Calculated properties

Crystal, Space group, Case, Method, Result
anti-CdI2-type dititanium monoxide, -, -, DFT (LDA), lowest optical phonon at the zone centre (negative if imaginary) 164.6 cm⁻¹
Cu2ZnGeTe4, I-4, -, PET-OMat-S (machine-learned potential), lowest optical phonon at the zone centre (negative if imaginary) 52.98 cm⁻¹
indium gallium zinc oxide, #160, at a pressure of 2.5 GPa, DFT-PBEsol, lowest optical phonon at the zone centre (negative if imaginary) 86.08 cm⁻¹; mean lattice thermal conductivity at 300 K 22.32 W/(m K); lattice thermal conductivity across the c axis at 300 K 25.09 W/(m K); lattice thermal conductivity along the c axis at 300 K 16.77 W/(m K); mean lattice thermal conductivity at 300 K with a single isotope of each element 22.81 W/(m K)
Au2HgSiS2Se2, #5, -, DFT-HSE06, lowest optical phonon at the zone centre (negative if imaginary) 29.81 cm⁻¹
germanium(IV) sulfide, #152, -0.75% isotropic strain within the (0001) plane, DFT-HSE06, lowest optical phonon at the zone centre (negative if imaginary) 56.51 cm⁻¹
GeSi7, #156, -, DFT-r2SCAN, lowest optical phonon at the zone centre (negative if imaginary) 78.85 cm⁻¹; mean lattice thermal conductivity at 300 K 71.94 W/(m K); lattice thermal conductivity across the c axis at 300 K 86.23 W/(m K); lattice thermal conductivity along the c axis at 300 K 43.35 W/(m K); mean lattice thermal conductivity at 300 K with a single isotope of each element 80.22 W/(m K)
MgPt2Al, I4/mmm, on the lattice of MgPt2In, DFT-PBEsol, lowest optical phonon at the zone centre (negative if imaginary) 48.60 cm⁻¹
NiPTe, #156, -, rVV10, lowest optical phonon at the zone centre (negative if imaginary) 117.7 cm⁻¹